{"compound": "TaNbS4", "space_group": "Pm, monoclinic", "method": "DFT-HSE06", "computed energy gap [eV]": 0.52}
{"compound": "RbHg2InF8", "space_group": "P-1, triclinic", "method": "DFT-HSE06", "computed energy gap [eV]": 3.92}
{"compound": "NiHf2S4", "space_group": "C2/m", "method": "DFT-HSE06", "computed energy gap [eV]": 0.00}
{"compound": "Fe6NiGaN2", "space_group": "Fm-3m, cubic", "method": "DFT-r2SCAN", "computed energy gap [eV]": 0.00}